Pt3 cluster adsorbed on Si(111) with 1 ML H (H to top Si atom ratio of 1:1), lowest-energy configuration found, surface reaction allowed; r2SCAN+rVV10 (remark: it reacts with the surface, and a lower structure may well be missing); smallest Pt-Pt separation within the cluster: 2.63 Å; nearest-neighbour distance to surface H: 1.56 Å; total Bader charge of the cluster: -1.81 e; Hirshfeld net spin population N↑ − N↓ of the cluster: 0.0 μB; E_adh (vs. isolated cluster at its as-adsorbed geometry, positive if bound): 8.57 eV
gas-phase ion-pair formation e⁻ + GeEtCl → GeEt⁺ + Cl⁻ + e⁻; PBE0-D3(BJ)//ωB97X-D3(BJ) (remark: not checked against measurements); thermochemical onset at 0 K: 7.46 eV